DFT results

Task: estimate the vdW-DF-cx result for the Bi_Si defect (site 2 of 2) in La2Si2O7 [P21/m] (12.5% Bi substitution).
Answer: M_tot per cell 1 μB and max. atomic spin moment m_s 0.276 μB

Task: estimate the HSE06@PBE result for C [Fd-3m].
Answer: computed bandgap 5.22 eV
In the lab, it shows a band gap of 5.4 eV (diamond, 298 K).